1. a-InGaZnO4 at a low density of 5.53 g/cm³, Zn atom (bonded to 4 O; 3.63 Å from the defect) at an O vacancy holding one H (charge -1; as H on metal; the missing O was bonded to 1 Ga and 2 Zn; nearest metals Ga at 1.6 Å, Zn at 2.4 Å, Zn at 2.8 Å, Zn at 3.3 Å and Ga at 3.3 Å): LAK on r²SCAN geometries (remark: such values missed their lab check; a learned potential made the glass; metals trap two of the electrons, and in HSE06 such forms are almost never as stable as charge +1) electric quadrupole interaction constant C_Q(⁶⁷Zn) 24.1 MHz
2. isolated Si⁰–Si⁰ atom pair, head-on impact, CM-frame energies, lowest electronic state obtained: scalar-relativistic PBE0 (remark: not checked against measurements) r_min(E = 1000 eV) 0.3918 Å, r_min(E = 3000 eV) 0.2385 Å